Calculated properties

Task: estimate the r²SCAN+rVV10 result for the (11-20) surface of CdCrO6I in #149 (slab thickness = 10.2 Å) (remark: not the ground state).
Answer: CBM depth below vacuum 5.06 eV

Q: What does EV93 give for a 2D form of zirconium fluoride in #68 (1-layer-thick film)?
A: The CBM depth below vacuum is 3.54 eV.

Q: What does mBEEF give for the (001) surface of Ba5P4 in #64 (slab thickness = 8.3 Å)?
A: The CBM depth below vacuum is 1.29 eV.

Q: What does r2SCAN give for the (101) surface of ZnCu2I4 in #121 (slab thickness = 10.6 Å)?
A: The CBM depth below vacuum is 2.91 eV.